Pb5SnS6 in P4/mmm
functional: DFT-r2SCAN
formation enthalpy: -0.64 eV/atom